Hf4ZrC4 (hafnium zirconium carbide) in I4/m, #87 was studied in r2SCAN meta-GGA, where its real part of the dielectric constant at a wavelength of 633 nm equals 4.9 and its Im(ε) at 633 nm equals 21.
Cu2(AsO4)Cl in P21/m, #11 was studied in r2SCAN+U, where its mean Bader basin volume V_Bader of Cu equals 9.7 Å³, its mean Bader basin volume V_Bader of As equals 7.7 Å³, its mean Bader basin volume V_Bader of O equals 14.7 Å³ and its mean Bader basin volume V_Bader of Cl equals 25.2 Å³.
Within r2SCAN+rVV10, Ag3TaBr2Cl6 in C2/m, #12 is found to have a normalized first moment of the occupied Cl 3p projected density of states about the VBM of -3.53 eV.
Within HSE06 hybrid DFT, Pd2BiSb (palladium bismuth antimonide) in P-6m2, #187 is found to have a calculated electronic band gap Eg with SOC included of 0.00 eV.
Within r2SCAN meta-GGA, TiCrB4 (titanium chromium boride) in Immm, #71 is found to have a width of the hyperbolic region of 0.00 eV and a mean ε2 over 800–2500 nm (interband only, no Drude term) of 35.
Pa4TcTe2Se in P2/m, #10 was studied in r2SCAN+rVV10, where its first-neighbor distance r(Pa–Tc) equals 2.73 angstrom, its first-neighbor distance r(Pa–Se) equals 2.86 angstrom and its first-neighbor distance r(Pa–Te) equals 3.08 angstrom.
La2Au2Ge3 in Cmcm was studied in r2SCAN meta-GGA, where its ρλ product along the least favorable axis equals 61.0 ×10⁻¹⁶ Ω m².
BaIrCu2 intermetallic in R3m, #160 was studied in r2SCAN meta-GGA, where its calculated band gap equals 0.00 eV.